Simulation summary

HSE12s predicts that L21 MnCo2Al (+1.6% biaxial strain in the (001) plane, other dimensions held) (remark: doubtful) has a lowest ω_opt(Γ) (< 0 if imaginary) of 162.9 cm^-1.